Computed values

When breakdown of RuCl2(CO)2* into RuCl2(CO)* and CO* on an Ru(0001) surface carrying a preadsorbed I layer of 4.9 atoms per nm² (surface cell area 1.02 nm²) is calculated with optB88-vdW//rev-vdW-DF2 (remark: the same calculation in rev-vdW-DF2 missed its lab check on clean surfaces' barriers; the barrier may be too low, as DFT didn't follow the whole path; it binds differently on the clean surface), the energy of the transition state less that on the clean surface, both relative to the gas is 2.34 eV.
We ran rev-vdW-DF2 on the reaction MoH2Cp2* → MoH2(cyclo[CCHCHCHCH])(Cp)* + H* on Mo(110) precovered with 4.6 NH per nm² (surface cell area 1.75 nm²) (remark: this method missed its lab check on clean surfaces' barriers; the clean surface's value is doubtful) and found that its energy of the transition state less that on the clean surface, both relative to the gas is 0.93 eV.